Calculated properties

crystal	system	method	remark	result
adsorbate-free Ru(0001)	C atom (bonded to 2 O and C, and to Ru of the surface) of intact adsorbed CF3COOH, θ = 0.99 nm⁻²	r2SCAN ΔSCF on r2SCAN+rVV10 geometries	not checked against measurements	core-level C 1s binding-energy shift (relative to C bonded to 2 O and C in gaseous CF3COOH, after adding the adsorbate-free surface's work function) -5.12 eV; initial-state part of the C 1s shift (relative to C bonded to 2 O and C in gaseous CF3COOH, after adding the adsorbate-free surface's work function) -1.05 eV; final-state (screening) part of the C 1s shift (relative to C bonded to 2 O and C in gaseous CF3COOH, after adding the adsorbate-free surface's work function) -4.07 eV
Si(100)-(2×1):H with H–Si–Si–H dimers	C atom (in C7H10Ru; bonded to 3 H and C) of the adsorbed product of the step Si-H* + Ru(EtCp)(dmpd) → Si-Ru(EtCp)* + Hdmpd (dmpd = 2,4-dimethylpentadienyl), θ = 0.85 nm⁻²	PBEsol ΔSCF on r2SCAN+rVV10 geometries	not checked against measurements; the product may have lower forms	core-level C 1s binding-energy shift (relative to C bonded to 3 H and C in gaseous Ru(EtCp)(dmpd), 1.52 Å from its heavy neighbour) -0.62 eV
dried a-SiO2 with strained, exposed Si atoms and 1.4 free OH groups per nm²	C atom (in C3H8N; bonded to 3 H and C) of reacted Zr(NEtMe)4 (split into C9H24N3Zr (on O and Si) and C3H8N (on Si)), θ = 0.69 nm⁻²	HSE06 ΔSCF on r2SCAN+rVV10 geometries	not checked against measurements; one small patch, and a learned potential made the glass; the surface is metastable, as it has a lower form; other products may be lower	core-level C 1s binding-energy shift (relative to C bonded to 3 H and C in gaseous Zr(NEtMe)4) -0.29 eV
a-HfO2 functionalized with OH at 6.7 groups/nm²	C atom (bonded to 2 H and 2 C; one of 2 alike) of intact adsorbed BuNH2, θ = 0.84 nm⁻²	HSE06 ΔSCF on r2SCAN+rVV10 geometries	not checked against measurements; one small patch, and a learned potential made the glass	core-level C 1s binding-energy shift (relative to C bonded to 2 H and 2 C in gaseous BuNH2, 1.52 and 1.53 Å from its heavy neighbours) -0.74 eV
a-Al2O3 functionalized with OH at 7.2 groups/nm²	C atom (bonded to 3 H and C; one of 2 alike) of intact adsorbed AlMe2(OiPr), θ = 0.90 nm⁻²	PBEsol ΔSCF on r2SCAN+rVV10 geometries	not checked against measurements; one small patch, and a learned potential made the glass; the surface is metastable, as it has a lower form; a bond of the surface opens	core-level C 1s binding-energy shift (relative to C bonded to 3 H and C in gaseous AlMe2(OiPr)) -0.51 eV
bare Ir(111)	C atom (in C5H5Co; bonded to H, 2 C and Co; one of 5 alike) of reacted CoCp(CO)2 (split into C5H5Co (on Ir) and 2 × CO (on Ir)), coverage 0.98 per nm²	r2SCAN ΔSCF on r2SCAN+rVV10 geometries	not checked against measurements; other products may be lower	core-level C 1s binding-energy shift (relative to C bonded to H, 2 C and Co in gaseous CoCp(CO)2, after adding the adsorbate-free surface's work function) -1.37 eV; initial-state part of the C 1s shift (relative to C bonded to H, 2 C and Co in gaseous CoCp(CO)2, after adding the adsorbate-free surface's work function) 0.93 eV; final-state (screening) part of the C 1s shift (relative to C bonded to H, 2 C and Co in gaseous CoCp(CO)2, after adding the adsorbate-free surface's work function) -2.30 eV
Mo(110) with half a monolayer of O adsorbed at three-fold hollows in a (2×1) pattern	C atom (bonded to 3 H and N; C-N 1.45 Å) of intact adsorbed HfCp(NMe2)3, θ = 0.89 nm⁻²	PBEsol ΔSCF on r2SCAN+rVV10 geometries	not checked against measurements; at best metastable, as a reacted form is lower; the hole is probably overscreened in this small cell	core-level C 1s binding-energy shift (relative to C bonded to 3 H and N in gaseous HfCp(NMe2)3, after adding the adsorbate-free surface's work function) -0.34 eV
bare TiN(100)	C atom (bonded to 3 H and C; one of 2 alike) of intact adsorbed acetone, coverage 0.86 per nm²	PBEsol ΔSCF on r2SCAN+rVV10 geometries	not checked against measurements; the hole is probably overscreened in this small cell	core-level C 1s binding-energy shift (relative to C bonded to 3 H and C in gaseous acetone, after adding the adsorbate-free surface's work function) -3.41 eV